Calculated properties

r²SCAN+rVV10 on rev-vdW-DF2 geometries run on single Pd atom on freestanding monolayer 1H-TaS2 with a V_Ta defect (remark: not checked against measurements; a trap on the path costs more to leave; leaving the opening costs more; noisy, as this method makes the sheet falsely magnetic) finished: barrier to pass through the sheet from where it lands = 0.18 eV
r²SCAN+rVV10 run on one Rh atom on free-standing pristine monolayer 1H-MoS2, at 6% biaxial tension (remark: not checked against measurements; a trap on the path costs more to leave) finished: barrier to pass through the sheet from where it lands = 1.04 eV
rev-vdW-DF2 on r²SCAN+rVV10 geometries run on one Li atom on free-standing monolayer 1T-HfSe2 with two Se vacancies, one in each face and as close as they can be (remark: not checked against measurements; the empty opening is metastable) finished: barrier to pass through the sheet from where it lands = 0.96 eV
r²SCAN+rVV10 run on isolated W atom on defective free-standing ML 1H-MoSe2 (one V_Se, upper Se sublayer) (remark: not checked against measurements; assumes that the spin changes freely) finished: barrier to pass through the sheet from where it lands (from above) = 3.81 eV, barrier to pass through the sheet from where it lands (from below) = 2.48 eV
r²SCAN+rVV10 run on single In atom on freestanding monolayer 1H-MoTe2 with a V_Mo defect (remark: not checked against measurements; a trap on the path costs more to leave; assumes that the spin changes freely; leaving the opening costs more) finished: barrier to pass through the sheet from where it lands = 0.41 eV
HSE06+rVV10 on r²SCAN+rVV10 geometries run on single K adatom on suspended graphene containing a divacancy with its 4 edge atoms alternately replaced by N and O (remark: not checked against measurements; the top is a crossing of two electronic states) finished: barrier to pass through the sheet from where it lands = 4.16 eV
HSE06+rVV10 on r²SCAN+rVV10 geometries run on one W atom on a perfect, vacancy-free 1H-MoTe2 ML sheet (freestanding) (remark: not checked against measurements; a trap on the path costs more to leave; assumes that the spin changes freely) finished: barrier to pass through the sheet from where it lands = 0.31 eV
r²SCAN+rVV10 run on single Hf atom on free-standing monolayer 1H-MoSe2 with a V_MoSe3 vacancy complex (one Mo and three neighbouring Se, cut from the upper face) (remark: not checked against measurements; the atom falls into the opening, which then holds it; leaving the opening costs more) finished: barrier to pass through the sheet from where it lands (from above) = 0.00 eV, barrier to pass through the sheet from where it lands (from below) = 0.00 eV
HSE06+rVV10 on r²SCAN+rVV10 geometries run on single Co atom on freestanding InSe monolayer with one Se vacancy in the top Se layer (remark: not checked against measurements; from below, a trap on the path costs more to leave) finished: barrier to pass through the sheet from where it lands (from above) = 0.65 eV, barrier to pass through the sheet from where it lands (from below) = 0.48 eV
r²SCAN+rVV10 run on Pd adatom on porous free-standing graphene lacking one six-atom ring, with 6 in-plane O atoms taking the place of the rim atoms (remark: not checked against measurements) finished: barrier to pass through the sheet from where it lands = 1.12 eV
RPBE on r²SCAN+rVV10 geometries run on isolated Pb atom on defective free-standing ML 1H-MoS2 (one V_S, upper S sublayer) (remark: not checked against measurements; assumes that the spin changes freely) finished: barrier to pass through the sheet from where it lands (from above) = 7.72 eV, barrier to pass through the sheet from where it lands (from below) = 6.01 eV
rev-vdW-DF2 on r²SCAN+rVV10 geometries run on Mo adatom on suspended graphene with a 5-7 tilt grain boundary (misorientation angle 21.8°) (remark: not checked against measurements; assumes that the spin changes freely) finished: barrier to pass through the sheet from where it lands = 3.73 eV
rev-vdW-DF2 on r²SCAN+rVV10 geometries run on Cu adatom on free-standing 1L 1H-WS2 with one top-face S atom exchanged for O (remark: not checked against measurements) finished: barrier to pass through the sheet from where it lands (from above) = 4.84 eV, barrier to pass through the sheet from where it lands (from below) = 4.92 eV
RPBE on r²SCAN+rVV10 geometries run on one Sn atom on a free-standing graphene membrane from which one C atom has been removed (remark: not checked against measurements) finished: barrier to pass through the sheet from where it lands = 4.80 eV
HSE06+rVV10 on r²SCAN+rVV10 geometries run on one Au atom on suspended single-layer h-BN with a 21.8° tilt GB made of 5-7 rings, N-N bonded (remark: not checked against measurements) finished: barrier to pass through the sheet from where it lands (from above) = 4.21 eV, barrier to pass through the sheet from where it lands (from below) = 4.21 eV
rev-vdW-DF2 on r²SCAN+rVV10 geometries run on single Ta atom on suspended 1H-MoS2 monolayer with a 21.8° 5-7 tilt grain boundary having Mo-Mo bonds (remark: not checked against measurements; leaving the opening costs more) finished: barrier to pass through the sheet from where it lands = 1.04 eV, barrier to pass through the sheet from its deepest site = 1.06 eV
rev-vdW-DF2 on r²SCAN+rVV10 geometries run on one Ag atom on free-standing graphene with a six-atom hole (one ring) whose 6 rim atoms are replaced by O (remark: not checked against measurements) finished: barrier to pass through the sheet from where it lands = 0.17 eV
HSE06+rVV10 on r²SCAN+rVV10 geometries run on one Rh atom on free-standing monolayer GaSe with one Se vacancy in the upper face (remark: not checked against measurements; from below, a trap on the path costs more to leave; leaving the opening costs more) finished: barrier to pass through the sheet from where it lands (from above) = 2.08 eV, barrier to pass through the sheet from where it lands (from below) = 0.06 eV
r²SCAN+rVV10 run on single Al atom on free-standing graphene with a six-atom vacancy (one ring removed) whose 6 edge atoms are each terminated by one H (remark: not checked against measurements) finished: barrier to pass through the sheet from where it lands = 1.54 eV
r²SCAN+rVV10 on rev-vdW-DF2 geometries run on single K atom on freestanding monolayer 1H-TaS2 with a V_Ta defect (remark: not checked against measurements; noisy, as this method makes the sheet falsely magnetic) finished: barrier to pass through the sheet from where it lands = 2.11 eV, barrier to pass through the sheet from its deepest site = 2.37 eV
rev-vdW-DF2 on r²SCAN+rVV10 geometries run on Mn (single atom) / free-standing pristine 1L 1T-SnS2 (remark: not checked against measurements; assumes that the spin changes freely) finished: barrier to pass through the sheet from where it lands = 2.32 eV
RPBE on r²SCAN+rVV10 geometries run on one Na atom on free-standing monolayer 1T-SnS2 with two S vacancies, one in each face and as close as they can be (remark: not checked against measurements) finished: barrier to pass through the sheet from where it lands = 1.12 eV
HSE06+rVV10 on r²SCAN+rVV10 geometries run on Ru on free-standing 1L h-BN with a V_B whose 3 under-coordinated rim atoms are replaced by O (remark: not checked against measurements; assumes that the spin changes freely) finished: barrier to pass through the sheet from where it lands = 2.46 eV
RPBE on r²SCAN+rVV10 geometries run on one Ir atom on suspended single-layer 1H-WSe2 with two adjacent Se2 double vacancies, each an empty column (remark: not checked against measurements; the top is a crossing of two electronic states; assumes that the spin changes freely; leaving the opening costs more) finished: barrier to pass through the sheet from where it lands = 0.13 eV, barrier to pass through the sheet from its deepest site = 0.36 eV
r²SCAN+rVV10 run on single N atom on freestanding pristine 1L h-BN (remark: r2SCAN+rVV10 missed the one such barrier measured; bonds of the sheet break open; the atom probably desorbs more easily than it passes; changing places with one of the sheet's atoms may be far easier; changing places with one of the sheet's atoms is probably far easier) finished: barrier to pass through the sheet from where it lands = 2.54 eV
HSE06+rVV10 on r²SCAN+rVV10 geometries run on single Cu atom on free-standing monolayer 1H-WSe2 with a V_WSe3 vacancy complex (one W and three neighbouring Se, cut from the upper face) (remark: not checked against measurements; leaving the opening costs more; this method shows no barrier at that structure) finished: barrier to pass through the sheet from where it lands (from below) = -0.02 eV
RPBE on r²SCAN+rVV10 geometries run on one Cu atom on freestanding single-layer graphene hosting a DV(555-777) defect (remark: not checked against measurements) finished: barrier to pass through the sheet from where it lands = 3.88 eV
r²SCAN+rVV10 run on Cr single atom + 2 V_S (adjacent, both top layer) in free-standing 1H-MoS2 monolayer (remark: not checked against measurements; assumes that the spin changes freely) finished: barrier to pass through the sheet from where it lands (from above) = 3.12 eV, barrier to pass through the sheet from where it lands (from below) = 2.26 eV
r²SCAN+rVV10 run on one Mo atom on free-standing monolayer 1H-MoS2 with two S vacancies, one in each face and as close as they can be, at 2% biaxial tension (remark: not checked against measurements; leaving the opening costs more) finished: barrier to pass through the sheet from where it lands = 1.93 eV
r²SCAN+rVV10 run on Sr (single atom) / free-standing pristine 1L GaS (remark: not checked against measurements; a trap on the path costs more to leave) finished: barrier to pass through the sheet from where it lands = 3.16 eV
HSE06+rVV10 on r²SCAN+rVV10 geometries run on Pt adatom on free-standing 1L 1H-MoS2 with one top-face S atom exchanged for O (remark: not checked against measurements) finished: barrier to pass through the sheet from where it lands (from above) = 4.21 eV, barrier to pass through the sheet from where it lands (from below) = 4.43 eV
r²SCAN+rVV10 run on one Cu atom on free-standing monolayer 1T-TiS2 with one S vacancy in the upper face (remark: not checked against measurements; assumes that the spin changes freely) finished: barrier to pass through the sheet from where it lands (from above) = 1.05 eV, barrier to pass through the sheet from where it lands (from below) = 1.50 eV